Simulation summary

IGZO (P2/m, no. 10), Hf on the In site adjacent to a native O interstitial, Ga and Zn ordered in rows, charge -1, on the O site with 1 Zn at 1.98 Å and 3 In at 2.15 to 2.17 Å and the In site with 6 O at 2.15 to 2.21 Å, atom: Zn with 6 O at 2.02 to 2.45 Å, 1.9 Å from the defect by PBEsol ΔSCF on r2SCAN geometries (remark: such values missed their lab check, which had only other elements) -> Zn 2p core-level shift relative to the perfect crystal -0.60 eV
silicon (Fd-3m, no. 227), F_i at the interstitial-type Frank partial, Burgers vector 1/3⟨111⟩, line along ⟨110⟩, fault plane (111), core structure: 5/7 ring, with every atom fourfold, one defect per 15.4 Å of line by HSE06 on r2SCAN geometries (remark: not checked against measurements) -> thermodynamically stable defect charge state at the core, midgap Fermi level 1 e, lowest-formation-energy charge state in the bulk crystal, EF at midgap 1 e, ε(+1/-1) − E_VBM in the bulk 0.83 eV
the fcc Cu(111) / 4 atomic planes of hcp Ru(0001) / fcc Cu(111) junction, listed from the bottom up, matched at 13:12:13 surface cells, strained by up to 1.8%, each crystal's close-packed rows turned from the last one's by 16° then 16°, the two leads aligned by r²SCAN (remark: this method missed its lab check; an idealized interface) -> Wad of the Ru/upper Cu interface 3.29 J/m^2
amorphous In-Ga-Zn-O (In:Ga:Zn = 1:1:2), O atom (bonded to 1 Ga and 2 Zn; 2.64 Å from the defect) at an O vacancy holding two H (charge 0; as two H on metals; the missing O was bonded to 3 In and 1 Zn; nearest metals In at 2.1 Å, Zn at 2.3 Å, In at 2.5 Å, In at 2.6 Å and Zn at 3.4 Å) by HSE06 on r2SCAN geometries (remark: such values missed their lab check; a learned potential made the glass; includes a lasting rearrangement of the glass; the sign means little, as η is near 1) -> electric quadrupole coupling constant C_Q of the O-17 nucleus 3.30 MHz
hydroxylated monoclinic HfO2(-111) slab carrying 2.3 bridging and 2.3 terminal OH groups per square nanometer, gain peak (mostly the O-H stretch of OH bonded to two Hf) in the infrared difference spectrum (after less before, reacting groups only, field normal to the surface, 20 cm-1 line width) of the step O-H* + SiMe3(NMe2) → O-SiMe3* + HNMe2, 1.3 nm² cell by r2SCAN+rVV10 (remark: not checked against measurements; the product may have lower forms) -> increase in infrared intensity per cell (equivalent single line of the same height) 3.4 km/mol
pseudomorphic Cu overlayer on Re(0001), 2 monolayers by r2SCAN+rVV10 -> surface work function 4.26 eV, shortest adlayer–Re(substrate) interatomic distance, first adlayer 2.66 angstrom, Bader charge per atom in the first layer 0.00 e, top-layer spin magnetic moment per atom (Hirshfeld, absolute value) 0.00 μ_B, d-band center of the top layer relative to the Fermi level -2.43 eV
platinum (Fm-3m, no. 225), cleavage fracture on a (111) plane decorated with Cu_Pt substitutional defects, 3.72 Cu per nm² or 1 per 4 primitive cells of the plane, neutral cell, cut between atomic planes 2.27 Å apart by r²SCAN (remark: a lower, probably false magnetic state was set aside) -> traction at a rigid opening displacement of 0.25 Å 24.2 GPa, traction at a rigid opening displacement of 0.45 Å 28.9 GPa, traction at a rigid opening displacement of 0.65 Å 27.1 GPa, traction at a rigid opening displacement of 0.9 Å 21.8 GPa, traction at a rigid opening displacement of 1.4 Å 11.6 GPa, traction at a rigid opening displacement of 2.2 Å 3.60 GPa
amorphous In-Ga-Zn-O (In:Ga:Zn = 2:1:2), O atom (neighbours Zn at 1.95 Å (which has 3 O), Zn at 1.99 Å (4 O), In at 2.07 Å (4 O); 2.84 Å from the defect) at an O vacancy holding one H (charge +1; as H on metal; the missing O was bonded to 1 In, 1 Ga and 2 Zn; nearest metals Zn at 2.0 Å, Zn at 2.0 Å, Ga at 2.2 Å, In at 2.9 Å and Zn at 3.1 Å) by LAK on r2SCAN geometries (remark: such values missed their lab check; a learned potential made the glass; includes a lasting rearrangement of the glass) -> electric quadrupole coupling constant C_Q of the O-17 nucleus 2.00 MHz, ηQ 0.54